Simulation summary

formula & space group & system & method & electron affinity [eV] & measured \\
\hline
Al1 As1 (110) & - & slab thickness = 10.1 Å & DFT (r2SCAN) & 4.45 & Al1 As1 (F-43m): electron affinity = 3.5 eV (approximate value) \\
CrGaS2Br2 & Pmm2 & sheet, 2 layers & DFT (PBEsol) & 5.49 & - \\